First-principles data

Within r²SCAN, BeAl₂TiO₆ [No. 62] (temperature: 600) is found to have a share of the heat-carrying phonons' scattering that is by four-phonon collisions at 600 K by the Boltzmann equation in r2SCAN of 5.0 % and a free path beyond which half of the heat is carried at 600 K by the Boltzmann equation in r2SCAN of 17.4 nm.